{"compound": "Si dangling bond (backed by two Si and one O) with As in place of the Si near the interface of HfO2/SiO2 on Si(001)", "system": "0.5 Å into the silicon from its lower (001) interface with SiO2 (interface 4)", "method": "r2SCAN meta-GGA", "remark": "one site in one model; not checked against measurements", "passivation reaction energy (negative if exothermic) exchanging atoms with grey As and Si (Fermi level at mid-gap of Si) [eV]": -0.05}
{"compound": "SiO2 on biaxially strained Si0.75Ge0.25(001) (in-plane lattice constant of Si)", "system": "Si dangling bond (backed by two Si and one Ge, a model of the Pb1 centre) with As in place of the Si near the interface, d_int = 1.0 Å (in Si0.75Ge0.25, from interface #1)", "method": "HSE06 hybrid DFT", "remark": "one site in one model; not checked against measurements", "passivation reaction energy (negative if exothermic) exchanging atoms with grey As and Si (Fermi level at mid-gap of Si0.75Ge0.25) [eV]": -1.41}